{"formula": "Y2AsSb", "sg": "P4/mmm", "xc": "sX-LDA", "calculated band gap Eg [eV]": 0.0}